O₄SnTi, slab cut parallel to the (010) plane, approximately 10 Å in thickness, {110}-oriented in the parent tetragonal frame, selenium in place of the outermost oxygen by RPBE+U -> work function φ 5.35 eV